[HSE06 hybrid DFT] amorphous 1:1:2 indium-gallium-zinc oxide, O vacancy (charge +1; the missing O was bonded to 1 Ga and 2 Zn; nearest metals Ga at 1.9 Å, Zn at 2.1 Å, Zn at 2.5 Å, Zn at 3.2 Å and Ga at 3.3 Å) (remark: not checked against measurements; a learned potential made the glass): energy relative to the average of the states with one more and one fewer electron (positive means this form is never stable) = 0.43 eV
[HSE06 hybrid DFT] low-density amorphous InGaZnO4 (5.24 g/cm³), O vacancy (charge +1; the missing O was bonded to 1 In, 2 Ga and 1 Zn; nearest metals Ga at 1.8 Å, Ga at 1.9 Å, In at 2.7 Å, Zn at 2.9 Å and Zn at 3.7 Å) (remark: not checked against measurements; a learned potential made the glass): energy relative to the average of the states with one more and one fewer electron (positive means this form is never stable) = 1.49 eV
[HSE06 hybrid DFT] amorphous 1:2:1 indium-gallium-zinc oxide, O vacancy (charge +1; the missing O was bonded to 1 In and 2 Ga; nearest metals Ga at 1.7 Å, In at 2.0 Å, Ga at 2.4 Å, Zn at 2.7 Å and Ga at 3.6 Å) (remark: not checked against measurements; a learned potential made the glass): energy relative to the average of the states with one more and one fewer electron (positive means this form is never stable) = 1.38 eV
[HSE06 hybrid DFT] Ga-Zn-O in the amorphous phase (Ga:Zn at. ratio 5:1), O vacancy holding one H (charge 0; as H on metal; the missing O was bonded to 3 Ga; nearest metals Ga at 1.6 Å, Ga at 1.8 Å, Ga at 2.3 Å, Ga at 3.4 Å and Ga at 3.5 Å) (remark: not checked against measurements; a learned potential made the glass): energy relative to the average of the states with one more and one fewer electron (positive means this form is never stable) = 1.09 eV
[HSE06 hybrid DFT] In-Ga-O in the amorphous phase (In:Ga at. ratio 1:1), O vacancy (charge +1; the missing O was bonded to 2 In and 1 Ga; nearest metals In at 2.0 Å, In at 3.0 Å, Ga at 3.1 Å, Ga at 3.2 Å and Ga at 3.3 Å) (remark: not checked against measurements; a learned potential made the glass): energy relative to the average of the states with one more and one fewer electron (positive means this form is never stable) = 0.35 eV
[HSE06 hybrid DFT] amorphous In-Ga-Zn oxide (In:Ga:Zn = 1:3:6), O vacancy (charge +1; the missing O was bonded to 2 Ga and 1 Zn; nearest metals Ga at 1.6 Å, Ga at 1.8 Å, Zn at 2.5 Å, Ga at 3.4 Å and Zn at 3.5 Å) (remark: not checked against measurements; a learned potential made the glass): energy relative to the average of the states with one more and one fewer electron (positive means this form is never stable) = 1.00 eV
[HSE06 hybrid DFT] Ga-Zn-O in the amorphous phase (Ga:Zn at. ratio 1:5), O vacancy (charge +1; the missing O was bonded to 4 Zn; nearest metals Zn at 1.8 Å, Zn at 1.9 Å, Zn at 2.0 Å, Zn at 2.4 Å and Zn at 3.1 Å) (remark: not checked against measurements; a learned potential made the glass): energy relative to the average of the states with one more and one fewer electron (positive means this form is never stable) = 0.29 eV
[HSE06 hybrid DFT] In-Ga-O in the amorphous phase (In:Ga at. ratio 1:5), O vacancy (charge +1; the missing O was bonded to 1 In and 3 Ga; nearest metals Ga at 1.9 Å, Ga at 2.2 Å, Ga at 2.3 Å, In at 2.5 Å and Ga at 3.4 Å) (remark: not checked against measurements; a learned potential made the glass): energy relative to the average of the states with one more and one fewer electron (positive means this form is never stable) = 0.96 eV